Computed values

Ta2Ni5 (C2/c, No. 15), V_Ni^0 (11-fold site), supercell of 28 atoms; r2SCAN+rVV10; mean density of states in a window of roughly ±0.4 eV centred on EF: 0.815 states/eV per atom
La6PtSe5 (C2/m, No. 12), Zr_La (site 1 of 2), site fraction 1/18; HSE06; substitution energy E_sub: 2.07 eV
PtTe2 (P63mc), sheet, 2 layers; rVV10; mean density of states in a window of roughly ±0.2 eV centred on EF: 0.370 states/eV per atom
AgInGeO4 (I-4, No. 82); r2SCAN; cell parameter a: 5.440 angstrom; cell parameter along the c axis: 7.775 angstrom
Ga3BAs4 (P1, No. 1), V_As^0 (site 1 of 4), 32-atom simulation cell, with respect to the elemental phases; PBEsol; defect formation energy: 2.54 eV
TaRuPtPd (Pmmm, No. 47), V_Ta^0, supercell of 32 atoms; HISS; mean density of states in a window of roughly ±0.4 eV centred on EF: 0.490 states/eV per atom
FeCoPt2 (Pmmm, No. 47), (110)-oriented surface, 4.3 Å thick; PBEsol; work function Φ: 5.28 eV
Zr2Ti2SeS7 (Cm); GFN1-xTB (tight binding) (remark: doubtful: it includes the strain energy of another functional's geometry); energy of mixing ΔE_mix (reference states: ZrTiSe4 and ZrTiS4, both in space group P2/m): -18.59 meV/atom
HgP2 (P43212), (001) surface, 9.8 Å film; HSE06; calculated direct band gap: 2.058 eV
SrScCuTe3 (P21/m), (010) surface, 6.3 Å film; HSE06; surface energy σ: 0.61 J/m2
Sr2Te3Se3 (Cm, No. 8); r2SCAN+rVV10; median energy of optical transitions: 3.030 eV; energy of mixing ΔE_mix (reference states: SrTe3 and SrSe3, both in space group P-421m): -43.95 meV/atom
Sc3Ir2Zn (P4/mmm, No. 123), (101)-oriented surface, 9.1 Å thick; HSE12; work function Φ: 3.42 eV